Within r2SCAN, interstitial C in β-Si3N4 (μ_tot(q = +1) = 1 μB, μ_tot(q = 0) = 2 μB, q = +1 in a metastable atomic configuration) (remark: a lower electronic state was found; one vibration describes it poorly; such values missed their lab check) is found to have an effective vibrational quantum ħΩ at charge +1 along the generalized coordinate Q between charge states +1 and 0 of 96 meV, a dimensionless Huang–Rhys coupling constant S for the defect relaxing in charge state 0 from its charge +1 geometry of 35 and an effective vibrational quantum ħΩ at charge 0 along the generalized coordinate Q between charge states +1 and 0 of 74 meV.

gaseous BiPh3⁻ (doublet, anion of: triphenylbismuth) was studied in ωB97X-D3(BJ) (remark: the ion is at best metastable), where its shortest distance from the central bismuth atom to a ligand carbon atom equals 2.268 Å, its longest Bi–C distance from the central atom to a ligand equals 2.352 Å, its min ∠C-Bi-C equals 87 ° and its widest C–Bi–C angle equals 123 °.

Cu(CF3C(O)CC(CF3)O)* → Cu* + CF3C(O)CC(CF3)O* over the Al-terminated θ-CuAl2 (001) surface was studied in rev-vdW-DF2 (remark: this method puts whole depositions too far uphill; the surface itself rearranges), where its reaction energy with each species adsorbed separately equals -0.29 eV.

an O vacancy near the interface of amorphous Al2O3 on amorphous In3GaZn2O8 (6.6 Å into the amorphous In3GaZn2O8 from interface 2, total charge 0, reaction: the O vacancy + H2 → 2 H on its cations) was studied in RPBE + transition-state theory with a kT/h prefactor (remark: one path at one site in one model; the H2 is bound to the site; an end point may not be fully relaxed; more than one step, with one saddle converged; not checked against measurements), where its zero-point-corrected log10 of the reverse reaction rate in s⁻¹ at 125 °C equals 4.0 and its zero-point-corrected log10 of the reverse reaction rate in s⁻¹ at 400 °C equals 7.8.